## tetragonal Na2Ag2Br3Cl [P4/mmm]
PBEsol results
mass per unit volume: 4.79 g/cm3

## Tm2O2Se [I4/mmm]
r²SCAN results
mass per unit volume: 8.92 g/cm3
formation energy with respect to competing phases: 44 meV per atom

## H2O [Cmc21]
rev-vdW-DF2 results
mass per unit volume: 1.00 g/cm3
formation energy with respect to competing phases: -330 meV per atom
expt.: density = 0.92 g/cm³ (ice XI (orthorhombic))

## SrCuSn2 [Cmcm]
r²SCAN results
mass per unit volume: 6.33 g/cm3
formation energy with respect to competing phases: -11 meV per atom
E_coh: 3.52 eV per atom
density of states at the Fermi energy: 0.33 per eV per atom

## rhombohedral Li5HgBi [R3m]
r²SCAN results
mass per unit volume: 5.73 g/cm3
formation energy with respect to competing phases: 43 meV per atom
E_coh: 1.98 eV per atom
density of states at the Fermi energy: 0.15 per eV per atom

## orthorhombic NbRhGe [Pnma]
r²SCAN results
mass per unit volume: 9.66 g/cm3
formation energy with respect to competing phases: -114 meV per atom
E_coh: 5.92 eV per atom
density of states at the Fermi energy: 0.20 per eV per atom

## hexagonal ScRu3Si2 [P6/mmm]
r²SCAN results
mass per unit volume: 7.27 g/cm3
E_coh: 5.95 eV per atom
density of states at the Fermi energy: 0.627 per eV per atom

## rhombohedral Hg2ZrF6 [R3]
r²SCAN results
mass per unit volume: 6.31 g/cm3
formation energy with respect to competing phases: 113 meV per atom
E_coh: 4.06 eV per atom

## monoclinic CaIn2O4 (calcium indate) [C2/m]
r²SCAN results
mass per unit volume: 5.55 g/cm3
formation energy with respect to competing phases: 59 meV per atom
E_coh: 4.81 eV per atom

## rhombohedral Li7Zn6BeN7 [R3]
HSE06 results
mass per unit volume: 4.72 g/cm3
formation energy with respect to competing phases: 39 meV per atom

## alpha-Ca3Al2N4
r²SCAN results
mass per unit volume: 3.13 g/cm3
formation energy with respect to competing phases: -14 meV per atom
E_coh: 4.96 eV per atom
expt.: Ca3Al2N4 (monoclinic, first polymorph): density = 3.097 g/cm³ (single crystal, calculated from X-ray cell)

## YBiCI2 [P3m1]
r²SCAN+D4 results
mass per unit volume: 6.72 g/cm3
formation energy with respect to competing phases: 570 meV per atom